DFT results

Compound	Case	Method	Remark	Result
tungsten disulphide	recoil event initiated on the sulfur sublattice, 2H form, one trajectory with 24.8 eV transferred to an atom bound to 3 tungsten atoms, supercell of 150 atoms at 0 K on the r2SCAN+rVV10 lattice, initial momentum approx. 3° off [10-10] and 65° off the direction toward a bonded neighbour, its line passing 1.4 Å from the W site 3.7 Å further on	r2SCAN molecular dynamics	may be off, as a trajectory didn't conserve energy well	distance of the struck atom from its site (at 442.53 fs) 5.59 Å; distance of the struck atom from its site (at 664.55 fs) 5.75 Å; distance of the struck atom from its site (at 994.27 fs) 5.91 Å
bare β-Si3N4(0001)	Si atom (bonded to 4 O, and to N of the surface) of intact adsorbed Si(OEt)4, coverage 0.67 per nm²	r2SCAN on r2SCAN+rVV10 geometries	the surface is metastable, as it has a lower form; partly dissociated, with a bond stretched by over 18%	Bader charge of Si (ground state) 3.17 e; Bader charge of Si (with the core hole, counting its charge) 3.21 e; adsorbate's gain of Bader electrons with the core hole (which overstates the charge transfer) 0.39